We ran DFT-r2SCAN on Rb$_2$KNa$_3$F$_6$ (C2, monoclinic) and found that its theoretical band gap is 6.25 eV. When L12 Fe$_3$Ge (+1.6% (001) biaxial strain, out-of-plane dimension fixed) is calculated with DFT-HSE06, the theoretical band gap is 0.00 eV. We ran DFT-r2SCAN on BeMgZn$_2$S$_4$ (P-42m, tetragonal) and found that its theoretical band gap is 3.52 eV. When Zr$_3$TiN (Pm-3m, cubic) is calculated with HSEsol+SOC, the theoretical band gap is 0.00 eV. We ran DFT-HSE06 on NbB4 (P63/mmc) and found that its theoretical band gap is 0.00 eV. When TiNb$_2$Mo$_3$ (Cmm2, orthorhombic) ((100) in-plane biaxial strain of +2.4%) is calculated with DFT-HSE06, the theoretical band gap is 0.00 eV. We ran HSE06+D3 on H3SBr (R3m) and found that its theoretical band gap is 5.74 eV. When Mg$_3$Pt$_6$CoNi$_2$ (C2/m, monoclinic) is calculated with DFT-HSE06, the theoretical band gap is 0.00 eV. When Sc2Se3 (Fddd) is calculated with r2SCAN0, the theoretical band gap is 2.21 eV. As measured, it has a band gap of 2.13 eV. We ran r2SCAN+D3(BJ) on PtS$_2$Cl$_2$ (C2/m, monoclinic) and found that its theoretical band gap is 0.92 eV. We ran r2SCAN0 on MgTl$_2$SiTe$_4$ (I-42m, tetragonal) and found that its theoretical band gap is 2.01 eV. When Sn$_7$Se$_5$Te$_2$ (R-3m, rhombohedral) ([11-20], [0001] shear strain component = +6.75%) is calculated with DFT-HSE06, the theoretical band gap is 0.00 eV. We ran DFT-PBEsol on Ag$_3$Ga (Pm-3m, cubic) ((111) in-plane biaxial strain of -0.8%) and found that its theoretical band gap is 0.00 eV. We ran MN12-SX on Ca4Au4As3P (Cm) and found that its theoretical band gap is 0.00 eV. We ran DFT-HSE06 on ordered Cu$_2$ZnSiSe$_{0.5}$S$_{3.5}$ (Pm, monoclinic) and found that its theoretical band gap is 2.42 eV. When Cs$_2$O (Fm-3m, cubic) (using the Rb$_2$O cell parameters) is calculated with DFT-r2SCAN, the theoretical band gap is 2.13 eV. In experiments on unstrained Cs2O (R-3m), the band gap is 2.0 eV (approximate).